According to r²SCAN, Pb(Zn) in cubic ZnSe (charge 0, atom: Se with 3 Zn at 2.43 Å and 1 Pb at 2.85 Å, 2.9 Å from the defect) has a Bader charge of Se (ground state) of -0.83 e and a change in the Bader charge of Se (from the perfect crystal) of -0.03 e.
At the LAK on r2SCAN geometries level, a Ga atom (bonded to 5 O; 3.40 Å from the defect) at interstitial H (charge -1; as H on metal; nearest metals Zn at 1.7 Å, Ga at 2.0 Å, Zn at 2.0 Å, Ga at 3.1 Å and Zn at 3.2 Å) in amorphous mixed oxide of indium, gallium and zinc in the atomic proportions 2:1:2 (remark: such values missed their lab check; a learned potential made the glass; usually not the lowest form at this charge) shows a quadrupole coupling C_Q of ⁷¹Ga of -19.0 MHz.
At the r2SCAN with a full core hole level, an O atom (neighbours Ga at 1.80 Å (which has 4 O), Ga at 1.83 Å (4 O), Zn at 1.96 Å (4 O)) in amorphous gallium-zinc oxide (1:2 Ga:Zn) (defect-free, quenched sample 7, 1 eV broadening, energy scale calibrated to ZnO's measured peak) (remark: such values missed their lab check; a learned potential made the glass) shows an onset of the O K-edge absorption (where the cross-section reaches 0.25 Mb) of 532.80 eV, a centroid of the O K-edge absorption (over 528 to 548 eV) of 538.84 eV, a peak energy of the O K-edge absorption (1st of 2 peaks) of 536.9 eV and a peak energy of the O K-edge absorption (2nd of 2 peaks) of 542.9 eV.
According to r²SCAN, RuSi (space group Pm-3m) (in shear on (110) along [1-11], other stresses relaxed) (remark: past the first instability in r2SCAN) has a lowest phonon frequency (over a small supercell's wavevectors without the translations, negative if imaginary, at 14% shear strain) of -2.02 THz and a lowest phonon frequency (over a small supercell's wavevectors without the translations, negative if imaginary, at 17.5% shear strain) of -3.31 THz.